## HfZrC (space group P3m1)
rev-vdW-DF2 results
density of states within about 0.4 eV of the Fermi level: 0.790 states/eV per atom

## ScTiO (space group P4/nmm, No. 129)
r²SCAN results
density of states within about 0.4 eV of the Fermi level: 0.777 states/eV per atom

## Sn3Sb4 (space group C2/m)
r²SCAN results
density of states within about 0.4 eV of the Fermi level: 0.352 states/eV per atom

## Hf2Cu2Ga (space group P4/mbm), neutral Cu vacancy, 30-atom cell
r²SCAN+SOC results
density of states within about 0.4 eV of the Fermi level: 0.585 states/eV per atom